Compound	Space group	Case	Method	Result
Ir2Au	No. 227	on the lattice of Ni2Au	HSE	calculated electronic band gap 0.00 eV
Cd3Hg2S4Te	R3m	-	GGA-PBEsol	formation energy -0.41 eV atom⁻¹
Ag2CuPS4	I-4	-	SCAN+rVV10	average electron effective mass 0.23 mₑ
Ta2W2Mo	No. 107	-	GGA-PBEsol	V/N 16.3 Å³/atom